DFT results

formula & symmetry & theory & Fermi-level density of states [per eV per atom] \\
\hline
NiSi$_{2}$Zr & Cmcm & r2SCAN & 0.19 \\